gaseous Cu(C7H11N2)(C6H12) (C7H11N2 has SMILES CC([NH-])=CC1=NCCC1, C6H12 has SMILES C=CC(C)(C)C), from the crystal with space group P212121, 4 formula units per primitive cell by rev-vdW-DF2 => lowest harmonic wavenumber 33 cm-1